crystal  symmetry  method  result  measured
monoclinic RhAs2 (rhodium diarsenide)  P2_1/c, no. 14  DFT (PBE)  computed direct band gap 0.34 eV  optical gap 1.15 eV (300 K, direct)
monoclinic RuAsTe  P2_1/c, no. 14  hybrid DFT (HSE06)  computed direct band gap 1.85 eV  -
rhombohedral BiAsSe3  R3m, no. 160  rev-vdW-DF2  computed direct band gap 0.28 eV  -
tetragonal Tl2HgSiSe4  I-42m, no. 121  HSEsol  computed direct band gap 1.19 eV; density ρ 7.51 g/cm3; formation energy ΔE_cp relative to the most competing phases 6 meV per atom  density 7.39 g/cm³ (tetragonal, X-ray density)